Simulation summary

initially bare Al(110), then modified (added Br: 4.4 per nm²), recoil ejection of AlBr from the surface, kick along the outward normal to the group AlBr as a whole with ligands that it shared with its neighbours, which has 7 Al-Al and 1 Br-Al bonds to the surface and whose Al lies 2.40 Å below the highest atom, 0.90 nm² cell at 0 K, one trajectory after a recoil of 2.917 eV | r2SCAN molecular dynamics | AlBr displacement along the outward normal at t = 23.44 fs: 0.52 Å | AlBr displacement along the outward normal at t = 50.71 fs: 1.05 Å | AlBr displacement along the outward normal at t = 77.98 fs: 1.50 Å | AlBr displacement along the outward normal at t = 116.94 fs: 2.05 Å | AlBr displacement along the outward normal at t = 159.8 fs: 2.54 Å | AlBr displacement along the outward normal at t = 210.44 fs: 3.01 Å